With r2SCAN+rVV10, we obtain for Te7 Y5 (C2/m) a formation energy of -1.65 eV per atom.